Calculated properties

DFT-PBEsol gives ordered Mg0.2Cd0.8Se (I-4, no. 82) (remark: doubtful) a static dielectric constant of 10.2.

DFT-PBEsol gives Li2 Mg1 Si1 Te4 (I-42m, no. 121) a second-order elastic constant C33 of 33.94 GPa, a second-order elastic constant C44 of 10.01 GPa, a Poisson's ratio (Hill) of 0.350, a v_L (polycrystal) of 3.233 km/s, a polycrystalline transverse sound velocity of 1.555 km/s and a Debye temperature (elastic) of 167.9 K.